First-principles data

Within HSE06+D3, a sheet of Hf3S5Te [P31m] (2 layers) is found to have an electron affinity χ of 4.81 eV.

Within HSEsol, the (100) surface of CsPb2F5 [I4/mmm] (9.4 Å film) (remark: doubtful: the cells may differ in a second way, such as a distortion that only some of them made, so their differences needn't come from the stated change) is found to have an electron affinity χ of 1.02 eV.

Within HISS, the (1 0 0) facet of Ag2BaSiSe2Te2 [C2] (14.7 Å film) (remark: doubtful: the cells may differ in a second way, such as a distortion that only some of them made, so their differences needn't come from the stated change) is found to have an electron affinity χ of 3.70 eV.

A nanosheet of scandium oxyiodide (ScOI) [C2/m] (1 layer) was studied in HSE06+D3, where its electron affinity χ equals 3.22 eV.

Within HSE, the (1 0 0) facet of BaSrCdPBi [Cmc21] (6.9 Å film) is found to have an electron affinity χ of 3.10 eV.

A slab model of the (100) surface of AgCsBr2 (about 10 Å thick, with Au for the outermost Ag) was studied in PBEsol+D3(BJ), where its electron affinity χ equals 3.08 eV.

Within MVS, a nanosheet of β-arsenic telluride [R-3m] (3 layers) is found to have an electron affinity χ of 4.11 eV.

The (11-20) facet of ordered Sn0.8Ge0.2Te [R-3m] (4.4 Å film) was studied in r²SCAN, where its electron affinity χ equals 3.77 eV.

The (1 0 0) facet of ordered CdS0.8Se0.2 [I-4] (9.3 Å film) was studied in GGA-PBEsol, where its electron affinity χ equals 4.74 eV.

Within HSE, the (001) surface of ScSeS [C2/m] (15.1 Å film) is found to have an electron affinity χ of 4.02 eV.

Within BLYP, a slab model of the (11-20) surface of IrCuS2 (about 14 Å thick (on the ordered crystal's own axes)) is found to have an electron affinity χ of 4.59 eV.

Within TASK, the (11-20) facet of CdPb2Se2Te [P-3m1] (8.6 Å film) is found to have an electron affinity χ of 2.98 eV.

Within LDA, the (1 0 0) facet of Zr2N2O [C2/m] (9.5 Å film) is found to have an electron affinity χ of 3.24 eV.

The (0 1 0) facet of Sn3K2Te5 [C2/m] (9.0 Å film) was studied in HISS, where its electron affinity χ equals 4.28 eV.

Within HSE, the (10-10) facet of MnBaP2Se8 [P-3] (10.5 Å film) is found to have an electron affinity χ of 5.60 eV.

The (11-20) surface of CaZnSbH [R-3m] (6.5 Å film) was studied in HSE, where its electron affinity χ equals 3.28 eV.

The (11-20) facet of ordered AlAs0.25Sb0.75 [P3m1] (4.3 Å film) was studied in HSEsol, where its electron affinity χ equals 3.63 eV.

Within HSEsol, the (001) surface of CsHg2GaTe4 [I222] (4.7 Å film) is found to have an electron affinity χ of 2.91 eV.

A nanosheet of GaTaOCl4 [C2] (3 layers) was studied in HSE, where its electron affinity χ equals 4.84 eV.

Within r²SCAN+D3(BJ)-ATM, the (0 0 1) facet of LaSeO3F [P21/m] (20.1 Å film) is found to have an electron affinity χ of 1.22 eV.

The (010) surface of Fr2Na3I5 [C2/m] (7.4 Å film) was studied in GGA-PBEsol, where its electron affinity χ equals 2.19 eV.

A slab model of the (10-11) surface of rubidium hafnium chloride (Rb2HfCl6) (about 12 Å thick ({111} on the underlying cubic axes), with Cs for the outermost Rb) was studied in HSE12, where its electron affinity χ equals 1.90 eV.

Within mBEEF, the (1 1 0) facet of Y2MgF8 [C2/m] (11.0 Å film) is found to have an electron affinity χ of 1.68 eV.

The (10-10) facet of FeMg2BaH8 [P-3m1] (7.8 Å film) was studied in r²SCAN, where its electron affinity χ equals 1.97 eV.